DFT results

Na<sub>3</sub>Mn<sub>2</sub>O<sub>5</sub> [No. 1] | r²SCAN+U | theoretical density 4.10 g/cc
cubic Rb2GeF6 [Fm-3m] | r2SCAN | theoretical density 3.86 g/cc | energy above the convex hull of competing phases -61 meV per atom | cohesive energy 4.18 eV per atom
OsIr<sub>4</sub>Cu<sub>3</sub> [No. 187] | r2SCAN | theoretical density 17.80 g/cc | energy above the convex hull of competing phases 61 meV per atom | cohesive energy 5.98 eV per atom | density of states at the Fermi level 0.60 per eV per atom
Ac<sub>2</sub>Au<sub>2</sub>In [No. 127] | r2SCAN | theoretical density 10.93 g/cc | energy above the convex hull of competing phases -13 meV per atom | cohesive energy 4.13 eV per atom | density of states at the Fermi level 0.61 per eV per atom
BaB6 [Pm-3m] | r2SCAN | theoretical density 4.32 g/cc | cohesive energy 6.10 eV per atom | density of states at the Fermi level 0.01 per eV per atom [experiment: density = 4.25 g/cm³ (X-ray density)]
Mn<sub>3</sub>PtN [No. 129] | r²SCAN+rVV10 | theoretical density 9.80 g/cc | energy above the convex hull of competing phases 112 meV per atom | cohesive energy 4.83 eV per atom | density of states at the Fermi level 0.33 per eV per atom
GdOF (gadolinium oxyfluoride) [No. 189] | r2SCAN | theoretical density 8.40 g/cc | energy above the convex hull of competing phases 159 meV per atom | cohesive energy 6.53 eV per atom [experiment: GdOF (phase not stated): density = 7.67 g/cm³]
VO2 [P21] | r²SCAN+U | theoretical density 4.70 g/cc [experiment: VO2 (P21/c): density = 4.65 g/cm³ (specific gravity)]
Rb<sub>2</sub>MnVCl<sub>6</sub> [No. 225] | r²SCAN+U | theoretical density 3.18 g/cc | energy above the convex hull of competing phases 21 meV per atom
LiAuO [I4/mmm] | r2SCAN | theoretical density 9.11 g/cc | energy above the convex hull of competing phases 97 meV per atom | cohesive energy 3.69 eV per atom
cobalt pentlandite (Co<sub>9</sub>S<sub>8</sub>) | PBE | theoretical density 5.57 g/cc | energy above the convex hull of competing phases -85 meV per atom | cohesive energy 4.58 eV per atom | density of states at the Fermi level 0.312 per eV per atom [experiment: density = 5.34 g/cm³ (pentlandite, X-ray cell), cohesive energy = 4.23 eV per atom]
CaGeOsO<sub>5</sub> [No. 15] | r2SCAN | theoretical density 6.45 g/cc | energy above the convex hull of competing phases 40 meV per atom | cohesive energy 5.48 eV per atom
Ac3HfAs5 [P63/m] | r2SCAN | theoretical density 8.59 g/cc | energy above the convex hull of competing phases 14 meV per atom | cohesive energy 4.93 eV per atom | density of states at the Fermi level 0.19 per eV per atom
TlAlTe2 [Immm] | r²SCAN+rVV10 | theoretical density 6.08 g/cc | cohesive energy 3.25 eV per atom
Hf<sub>3</sub>Ni<sub>2</sub>IrH<sub>3</sub> [No. 2] | r2SCAN | theoretical density 13.29 g/cc | energy above the convex hull of competing phases 105 meV per atom | cohesive energy 5.25 eV per atom | density of states at the Fermi level 0.32 per eV per atom
TiNb<sub>2</sub>Br<sub>6</sub> [No. 1] | r²SCAN+D4 | theoretical density 5.05 g/cc | energy above the convex hull of competing phases 33 meV per atom